Calculated properties

We ran r2SCAN+rVV10 on the reaction In-O + H2O → In-OH + H-O of one molecule with one In-O bond in amorphous-phase InGaZnO4 (at one 2.09 Å bond picked as typical, with the attacked In bonded to 5 O, and the leaving O to 1 Ga, 1 Zn and 1 In at angles of 102° and 137° to the bond, at the transition state) (remark: a learned potential made the glass; other bonds change too; the attacked bond doesn't fully break) and found that its distance from the attacked In to the leaving O is 2.28 Å, its distance from the attacked In to the molecule's O is 2.73 Å, its distance from the molecule's O to the transferred H is 1.51 Å and its distance from the leaving O to the transferred H is 1.01 Å.